DFT results

AlPbO3 in P-31m, #162, uniaxial strain ε = -1% along [11-20] by HSE12 => theoretical Eg 1.86 eV
RbAgF5 in C2/m by r2SCAN meta-GGA => lowest ω_opt(Γ) (< 0 if imaginary) 79.25 1/cm
La4Ga2N in I4/mmm by DFT (PBEsol) => elastic constant C33 74.91 GPa, elastic constant C44 6.94 GPa, Poisson's ratio (Voigt–Reuss–Hill average) 0.371, speed of sound (longitudinal, polycrystalline) 3.593 km/s, polycrystalline shear wave velocity 1.628 km/s, elastic Debye temperature θD 182.4 K
RuAgZn2 in P4/mmm, #123, same cell size and shape as RuCuZn2 by HSE06 hybrid DFT => theoretical Eg 0.00 eV
Pt3Pd2 in P-3m1, #164 by HSE06 hybrid DFT => elastic constant C33 318.2 GPa, elastic constant C44 14.38 GPa, Poisson's ratio (Voigt–Reuss–Hill average) 0.421, speed of sound (longitudinal, polycrystalline) 4.044 km/s, polycrystalline shear wave velocity 1.494 km/s, elastic Debye temperature θD 204.7 K
CaMg3 in P63/mmc by N12-SX => mean density of states in a window of roughly ±0.2 eV centred on EF 0.458 states/eV per atom
TaMnTe4 in P2/m, #10 by DFT-LDA => theoretical Eg 0.00 eV
FeRu2In in R-3m, #166 by MACE-MPA-0 (machine-learned potential) => formation energy from the elements 0.16 eV per atom